Computed values

[r2SCAN] Al4Ir2Mn(0001) surface (R-3m, No. 166): surface energy σ = 1.8 J m⁻²
[a photovoltaic cell's simulation (drift-diffusion, with G0W0's gap and AMSET on r2SCAN's bands)] half-Heusler PtSnTi, light: 638, lifetime: 1, gap: G0W0, bands: semilocal: power conversion efficiency under 638 nm laser illumination = 14.85 %, open-circuit voltage under 638 nm laser illumination = 0.41 V, short-circuit responsivity under a 638 nm laser = 514 mA/W, FF under 638 nm laser irradiation = 70 %
[r2SCAN] Cu3Ga2Sc (P6/mmm, No. 191): average volume per atom = 15 Å³ per atom
[r2SCAN+rVV10] Ni5Si (Cmmm): E_f = -0.3 eV per atom